GaN(0001) partially Cl-terminated, 3 Cl to every 4 top-layer Ga, one impact of a neutral 35 eV Ar atom, incidence angle 0° from the normal, aiming point displaced 0.1 Å from the centre of the widest gap between the outermost atoms, closest approach of the incident line 0.89 Å to Ga 0.1 Å down and 0.96 Å to N 0.7 Å down from the top, substrate temperature 0 K by r2SCAN molecular dynamics (remark: one trajectory, not a mean) -> peak recoil kinetic energy of any single Cl atom in the slab 1.34 eV